Cu$_2$NiTi (#216) by MACE-MPA-0 (machine-learned potential) -> energy relative to the P4/nmm structure 11.67 meV/atom
CuPt-ordered InAs$_{0.5}$Sb$_{0.5}$ by RPA@r2SCAN -> energy relative to the P4/nmm structure -199.6 meV/atom
PdCoAs (#216) by WC (remark: doubtful: it includes the strain energy of another functional's geometry) -> energy relative to the P4/nmm structure 234.0 meV/atom